Compound	Symmetry	Case	Theory	Remark	Result
cubic Bi₄Ge₃O₁₂	I4̄3d, #220	-	r2SCAN meta-GGA	-	√⟨u²⟩ per Cartesian component for Bi at 298 K 0.084 Å; √⟨u²⟩ per Cartesian component for Ge at 298 K 0.075 Å; √⟨u²⟩ per Cartesian component for O at 298 K 0.113 Å
Y2VO4(AsO4)	I-4m2	-	r2SCAN meta-GGA	-	NLO coefficient d_powder 0.88 pm/V; max. d_SHG (all polarizations parallel) 1.20 pm/V; nonlinear optical Miller delta δM 0.047 pm/V
huntite-type TmAl₃(BO₃)₄	-	-	r2SCAN meta-GGA	-	NLO coefficient d_powder 1.17 pm/V; max. d_SHG (all polarizations parallel) 1.69 pm/V; nonlinear optical Miller delta δM 0.132 pm/V
orthorhombic SrBi₂Nb₂O₉	Cmc2₁, #36	-	HSE06 hybrid DFT	-	ε∞ 5.09; RI 2.26; Δn 0.024; reflectivity below the band gap 0.149; high-frequency polarizability α∞ 26.8 Å³ per formula unit
wurtzite GaN	P63mc	holes	PBEsol on HSE06 bands with spin–orbit coupling	-	a-axis conductivity mass at room temperature 1.4 m_0; m*_cond (∥ c, 300 K) 1.7 m_0
Ca2P2O7	C2/m	-	r2SCAN meta-GGA	without LO-TO splitting	top zone-centre optical mode 1105 cm⁻¹
YCuS2	Pnma	-	r2SCAN meta-GGA	-	largest phonon frequency in the Brillouin zone 374 cm⁻¹; maximum ωLO(Γ) 374 cm⁻¹; phonon band center 183 cm⁻¹; TD derived from the average phonon frequency 351 K; maximum phonon gap width Δω_max 12 cm⁻¹; vibrational zero-point energy 34.0 meV/atom
triclinic ZnAl₂SeS₃	P1, #1	at 600 K	r2SCAN meta-GGA	-	wavenumber below which modes carry 50% of the heat in a polycrystal with 100 nm grains 59 cm⁻¹; wavenumber below which modes carry 90% of the heat in a polycrystal with 100 nm grains 110 cm⁻¹
orthorhombic Ag₂FeSnSe₄	Pmn2₁, #31	-	r²SCAN+rVV10	may be too low, without LO-TO splitting	largest phonon frequency in the Brillouin zone 252 cm⁻¹
tetragonal YbRu₂Si₂	I4/mmm, #139	-	r2SCAN meta-GGA	-	V/N 16.5 Å³/atom
monoclinic CaNb₂O(P₄O₁₃)(P₂O₇)	C2/m, #12	-	r2SCAN meta-GGA	-	ε∞ 2.84; vibrational part of the static dielectric constant 5.35; RI 1.69; Δn 0.056; reflectivity below the band gap 0.065; high-frequency polarizability α∞ 39.8 Å³ per formula unit
triclinic La₂Mo₂O₉	P1, #1	-	r2SCAN meta-GGA	signs depend on the cell's orientation	piezoelectric stress coefficient e21 0.27 C/m²; piezoelectric stress coefficient e22 0.56 C/m²; piezoelectric stress coefficient e23 0.10 C/m²; piezoelectric stress coefficient e24 -0.10 C/m²; piezoelectric stress coefficient e25 0.10 C/m²; piezoelectric stress coefficient e26 0.22 C/m²
tetragonal AgBiCr₄O₁₄	I4, #79	-	r2SCAN meta-GGA	has imaginary modes	highest longitudinal-optic (LO) polar mode frequency 1053 cm⁻¹
Ag2MnCr2S6	C2/m	at 600 K	r2SCAN meta-GGA	-	lattice thermal conductivity (κl) along [100] 3.3 W/mK; lattice thermal conductivity along the b axis 3.2 W/mK; lattice thermal conductivity κl in the c direction 1.8 W/mK
gamma-GaSe	R3m, #160	-	r²SCAN and r²SCAN+rVV10	signs depend on the cell's orientation	Pockels tensor component r22 -2.12 pm/V; Pockels tensor component r33 0.30 pm/V; Pockels tensor component r51 0.17 pm/V; Pockels tensor component r13 0.13 pm/V
monoclinic Li₂B₂O₄(OH)₄	P2₁/c, #14	-	r²SCAN+rVV10	-	largest phonon frequency in the Brillouin zone 3594 cm⁻¹; maximum ωLO(Γ) 3594 cm⁻¹; phonon band center 840 cm⁻¹; TD derived from the average phonon frequency 1612 K; maximum phonon gap width Δω_max 2061 cm⁻¹; vibrational zero-point energy 156.3 meV/atom